Formula; Symmetry; System; Method; Remark; Result
rhombohedral WHfCSi; R3m; +2% uniaxial strain along [1-100]; MACE-MPA-0 (machine-learned potential); -; "strain energy per atom 3.436 meV/atom; uniaxial stress (+ tensile, − compressive) 3.877 GPa"
Zr2Ti3N5; I4/mmm; +0.75% biaxial strain in the (001) plane; PET-MAD-S 1.6 (machine-learned potential); -; "strain energy per atom 2.116 meV/atom; avg. in-plane stress (+ = tension) 4.136 GPa"
chalcopyrite copper indium ditelluride; -; +1.5% biaxial strain in the (110) plane; PBE; -; "strain energy per atom 3.309 meV/atom; avg. in-plane stress (+ = tension) 1.170 GPa"
monoclinic BaSrTi2O6 (BST 50/50); Cm; +1.5% shear strain between [100] and [010]; PET-OMat-S (machine-learned potential); -; "strain energy per atom 0.089 meV/atom; shearing stress 0.114 GPa"
WSeTe; -; nanosheet, +6% uniaxial strain along a shortest lattice vector, other dimensions held; PET-OMat-S (machine-learned potential); -; "strain energy per atom 27.85 meV/atom; 2D uniaxial stress σ (positive in tension) 3.816 N/m"
tetragonal In3Cd2RhCe; P-4m2; +2% biaxial strain in the (100) plane; PET-OMat-S (machine-learned potential); -; "strain energy per atom 6.741 meV/atom; avg. in-plane stress (+ = tension) 2.100 GPa"
Ti3Co3Ge2Si; P-62m; -4.5% biaxial strain in the (0001) plane, other dimensions held; MACE-MPA-0 (machine-learned potential); -; "strain energy per atom 76.11 meV/atom; avg. in-plane stress (+ = tension) -23.01 GPa"
monoclinic BiK2CPO7; P21/m; +1.5% uniaxial strain along [100]; PBEsol; -; "strain energy per atom 0.231 meV/atom; uniaxial stress (+ tensile, − compressive) 0.477 GPa"
MoSTe; -; nanosheet, +2% uniaxial strain along a shortest lattice vector; PET-MAD-S 1.6 (machine-learned potential); -; "strain energy per atom 3.977 meV/atom; 2D uniaxial stress σ (positive in tension) 1.890 N/m"
orthorhombic TiSi (titanium monosilicide); Cmmm; +3% biaxial strain in the (100) plane; PBE; doubtful; strain energy per atom 13.59 meV/atom
orthorhombic NbTaO5; Pmn21; -0.75% biaxial strain in the (010) plane; PBEsol; -; "strain energy per atom 2.465 meV/atom; avg. in-plane stress (+ = tension) -3.477 GPa"
Zn3S2Se; Imm2; -3% biaxial strain in the (010) plane; PBEsol; -; "strain energy per atom 16.31 meV/atom; avg. in-plane stress (+ = tension) -4.198 GPa"
trigonal Pt2SnS3Se3; P3m1; -0.75% uniaxial strain along [11-20]; PET-OMat-S+D3(BJ) (machine-learned potential); doubtful: it relaxed to a cell whose proportions differ from the given one's by over 8%; "strain energy per atom 0.478 meV/atom; uniaxial stress (+ tensile, − compressive) -0.991 GPa"
orthorhombic ZnSn3O4; Pmm2; +1% biaxial strain in the (001) plane; PBE+D3; -; "strain energy per atom 1.565 meV/atom; avg. in-plane stress (+ = tension) 1.413 GPa"
Pd2TeSeS2; -; sheet, -1% biaxial strain in its plane; PET-OMat-S (machine-learned potential); -; "strain energy per atom 1.926 meV/atom; average in-plane stress σ_2D (+ tensile, − compressive) -0.568 N/m"
HfZrSi2O8; C222; +1% uniaxial strain along [100], other dimensions held; PET-OMAD-S (machine-learned potential); -; "strain energy per atom 1.003 meV/atom; uniaxial stress (+ tensile, − compressive) 2.836 GPa"
rhombohedral AgInSe2 (AISe); R-3m; +1.6% uniaxial strain along [1-100]; PET-OMat-S (machine-learned potential); -; "strain energy per atom 0.761 meV/atom; uniaxial stress (+ tensile, − compressive) 0.654 GPa"
trigonal AlGaNP; P3m1; +2% biaxial strain in the (0001) plane, other dimensions held; LDA; -; "strain energy per atom 10.21 meV/atom; avg. in-plane stress (+ = tension) 5.324 GPa"
hexagonal V3Ga3N8; P-6; +3% uniaxial strain along [0001], other dimensions held; PBEsol; -; "strain energy per atom 10.03 meV/atom; uniaxial stress (+ tensile, − compressive) 8.432 GPa"
tetragonal Ni2Fe; I4/mmm; +0.8% biaxial strain in the (001) plane; EAM (force field); -; "strain energy per atom 0.893 meV/atom; avg. in-plane stress (+ = tension) 1.678 GPa"
trigonal Si3Ge2Sn; P3m1; +1% uniaxial strain along [0001]; CHGNet 0.3.0 (machine-learned potential); -; "strain energy per atom 0.251 meV/atom; uniaxial stress (+ tensile, − compressive) 0.409 GPa"
tetragonal PbTiO3; P4mm; -1% biaxial strain in the (110) plane; MACE-MPA-0 (machine-learned potential); -; "strain energy per atom 1.498 meV/atom; avg. in-plane stress (+ = tension) -1.674 GPa"
rhombohedral ZnSiN2 (zinc silicon nitride); R3m; -2.4% biaxial strain in the (0001) plane; PET-MAD-S 1.6 (machine-learned potential); -; "strain energy per atom 16.27 meV/atom; avg. in-plane stress (+ = tension) -10.85 GPa"
scheelite calcium wolframate; -; -1% biaxial strain in the (001) plane; PBE; -; "strain energy per atom 1.499 meV/atom; avg. in-plane stress (+ = tension) -1.604 GPa"